Computed values

Li4Rh in I4/mmm by DFT (r2SCAN) → density 3.04 g/cm³, energy above competing phases 292 meV/atom, cohesive energy 2.13 eV/atom, states at Fermi level 0.27 per eV per atom
RbNa3Mg4F12 in Cmcm by DFT (r2SCAN) → static dielectric constant 8.4
orthorhombic AsF3 in P212121 by r²SCAN+rVV10 → theoretical least direct gap 6.05 eV
tetragonal perovskite O3SnSr by r²SCAN, of the electrons alone, at long wavelengths → refractive index 1.989, birefringence 0.017
hexagonal Br3Y in P63/mmc by r²SCAN+rVV10 → volume 37.6 Å³ per atom
K3Sb2 in C2/m by r²SCAN+rVV10 → density 2.88 g/cm³, energy above competing phases 38 meV/atom, cohesive energy 2.20 eV/atom, states at Fermi level 0.10 per eV per atom
tetragonal BRuSr in P4/nmm by isotropic Eliashberg theory in PBEsol → superconducting temperature by isotropic Eliashberg theory 0.0 K
cubic F6LiRbSi in F-43m by DFT (r2SCAN) → volume 13.3 Å³ per atom